formula	symmetry	system	method	density of states N(E) averaged over approximately EF ± 0.2 eV [states/eV per atom]	largest on-site spin moment [μB]
tetragonal Rh5Ni2	I4/mmm	P = 2 GPa	optPBE-vdW	1.573	0.006